crystal; symmetry; case; theory; remark; result
amorphous SiO2 surface with 1.4 free OH/nm²; -; etch step (*O)3SiF + HF(g) → (*O)2SiF2 + *OH (HF breaking the Si-O back bond), at the Si that starts bonded to F at 1.58, O at 1.63, O at 1.63 and O at 1.65 Å, whose 1.65 Å bond breaks, 1.45 nm² cell; r2SCAN+rVV10; "not checked against measurements; one patch of a glass that a learned potential made; one site of one small amorphous model; the surface is metastable, as it has a lower form"; pre-reaction adsorption energy (negative = favorable) -0.63 eV
ZnGaInO4; P2/m, No. 10; tin-fluorine pair (Sn_Ga–F_i), Ga and Zn ordered in rows, charge +1, spin 1/2, about Cs symmetry, nucleus: Ga with 5 O at 1.90 to 2.01 Å, 2.01 Å from the atom with the most spin; r2SCAN on HSE06 geometries; -; Voronoi spin population of the atom -0.010 electrons
amorphous In-Ga-Zn oxide (In:Ga:Zn = 2:1:3); -; "In atom (neighbours O at 2.09, 2.13, 2.20, 2.23, 2.25 and 2.38 Å; nearest metal Zn at 2.89 Å; 3.42 Å from the defect) at an O vacancy (charge +1; the missing O was bonded to 2 In and 2 Zn; nearest metals Zn at 2.0 Å, In at 2.1 Å, In at 2.4 Å, Zn at 2.8 Å and In at 3.4 Å)"; HSE06 on r2SCAN geometries; "a learned potential made the glass; it may ionize in a larger cell; this form is never the stable one in HSE06"; "site-projected s spin magnetisation (PAW sphere) 0.004 electrons; p-projected spin density integrated over the atomic PAW sphere 0.001 electrons; local d spin magnetization in the PAW sphere 0.000 electrons"
the gas-phase dissociative electron attachment e⁻ + AlMe2(NHMe) → AlMe(NHMe) + CH3⁻; -; -; B2GP-PLYP-D3(BJ)//ωB97X-D3(BJ); not checked against measurements; thermodynamic threshold energy at 0 K 3.53 eV